Simulation summary

- triclinic V2Ti2O7 (0 1 0) surface (P-1), 5.0-Å-thick slab: HSE06 electron affinity 3.47 eV
- Ba3Sr, (001) film, ~14 Å thick ({110} of the parent cubic lattice), outermost Ba replaced by Hg: MS-PBEl density of states within about 0.2 eV of the Fermi level 1.259 states/eV per atom
- triclinic Zr2TaSe5Te (P1): rev-vdW-DF2 density of states within about 0.4 eV of the Fermi level 0.373 states/eV per atom
- monoclinic Ca2LaInSeS3 (Pm): PBEsol shear modulus (Hill average) 23.89 GPa, Young's modulus (Hill average) 61.93 GPa, highest zone-centre vibration of the computed cell 244.3 cm⁻¹, energy of mixing from Ca2LaInSe4 and Ca2LaInS4 in the P2/m structure 0.330 meV/atom, Poisson's ratio (Hill average) 0.296, longitudinal speed of sound in a polycrystal 4.433 km/s
- tetragonal TiNbCN (1 1 0) surface (I41md), 6.1-Å-thick slab: HSE06 calculated band gap 0.00 eV
- SnSi3C (R3m): PBEsol calculated band gap 0.00 eV
- cubic LaPtCu4 (F-43m), neutral missing Pt atom, periodic cell with 24 atoms: r²SCAN mean outward shift of the defect site's first shell of neighbours 0.029 Å, largest shift of a host atom 0.057 Å
- tetragonal Hf4N5 (I4/m): r²SCAN density of states within about 0.4 eV of the Fermi level 0.179 states/eV per atom
- Nb2Sn2Te5SSe2 (Cm): r2SCAN+rVV10 mean distance from S to its nearest neighbour 2.407 Å, mean distance from Te to its nearest neighbour 2.827 Å
- tetragonal Cu2STe (I-42d): r²SCAN density of states within about 0.4 eV of the Fermi level 0.684 states/eV per atom
- rock-salt ZrC (Fm-3m), Pb substitutional on Zr, 1-in-16 replacement: rev-vdW-DF2 (remark: doubtful: it includes the strain energy of another functional's geometry) substitution energy 7.97 eV
- rhombohedral Pd3Sn4 (10-11) surface (R-3m), 7.3-Å-thick slab: r²SCAN surface energy 0.73 J/m2
- trigonal Co3Ni3Cu4 (P3m1): r2SCAN+rVV10 density of states within about 0.4 eV of the Fermi level 0.701 states/eV per atom, spin polarisation near the Fermi level -54.47 %, largest spin moment on one atom 1.975 μB
- ZrTa2 (P63/mmc), (10-10) surface, 9.6 Å film: HSE06 calculated band gap 0.00 eV
- tetragonal ScZr3Cu4 (1 1 0) surface (P4/mmm), 11.3-Å-thick slab: r²SCAN work function 3.68 eV
- Sr3CaS4 (P4/mmm), (110) surface, 11.8 Å film: HISS (remark: doubtful: it includes the strain energy of another functional's geometry) surface energy 0.43 J/m2
- rhombohedral Sc2Rh4ZnSn (10-10) surface (R-3m), 5.1-Å-thick slab: r²SCAN density of states within about 0.2 eV of the Fermi level 0.538 states/eV per atom
- monoclinic SnSb4Se7 (P21/m), Al substitutional on Sn, 1-in-4 replacement: LDA calculated widest gap near the Fermi level 0.388 eV, calculated gap between filled and empty levels 0.000 eV
- monoclinic ZrTi2NiSi4 (Pm), W substitutional on Zr, 1-in-4 replacement: r²SCAN (remark: doubtful: the average over energy may be far from the value at the Fermi level itself, and can even change the other way) density of states within about 0.4 eV of the Fermi level 0.510 states/eV per atom
- Cd4ZnSe2Te3 (Imm2): MACE-MPA-0 (machine-learned potential) shear modulus (Hill average) 13.96 GPa, Young's modulus (Hill average) 37.37 GPa, Poisson's ratio (Hill average) 0.338, longitudinal speed of sound in a polycrystal 3.262 km/s, transverse speed of sound in a polycrystal 1.612 km/s, elastic Debye temperature 168.6 K
- Ba2CaF6 (Immm), (010) surface, 8.9 Å film: PBEsol ionization energy 6.58 eV
- NiNbP2 (P63/mmc), (11-20) surface, 8.4 Å film: HSE12 density of states within about 0.2 eV of the Fermi level 0.241 states/eV per atom
- orthorhombic NbVMo6 (Amm2), Hf substitutional on Nb, 1-in-4 replacement: OFR2 density of states within about 0.4 eV of the Fermi level 0.551 states/eV per atom
- monoclinic InGa5Te4S2 (Cm), sheet, 3-layer: BEEF-vdW hole mass (harmonic mean over directions) 2.530 m_e
- monoclinic Na3InP2 (P21/c), Sn substitutional on In (site 1 of 2), 1-in-8 replacement: LDA (remark: doubtful: it includes the strain energy of another functional's geometry) substitution energy 0.66 eV
- tetragonal AuAgIn (1 1 0) surface (I4mm), 15.2-Å-thick slab: MVS density of states within about 0.2 eV of the Fermi level 0.283 states/eV per atom
- monoclinic Sc6SeS5 (0 1 0) surface (C2/m), 16.5-Å-thick slab: r²SCAN density of states within about 0.2 eV of the Fermi level 0.389 states/eV per atom
- rhombohedral PtNi2Ge4 (0001) surface (R-3m), 16.9-Å-thick slab: LDA density of states within about 0.2 eV of the Fermi level 0.367 states/eV per atom
- orthorhombic La2Pt3As (Fmmm), P substitutional on As, 1-in-6 replacement: HSE06 density of states within about 0.4 eV of the Fermi level 0.344 states/eV per atom
- trigonal Au3Ag2In4 (P3m1): r²SCAN density of states within about 0.4 eV of the Fermi level 0.339 states/eV per atom
- orthorhombic GaAl3P4 (Pmm2), Hg substitutional on Al (site 1 of 2), 1-in-12 replacement: PBEsol (remark: doubtful) substitution energy 2.26 eV
- tetragonal Ti5Ru4Al (P4/mmm): SG4 density of states within about 0.4 eV of the Fermi level 0.605 states/eV per atom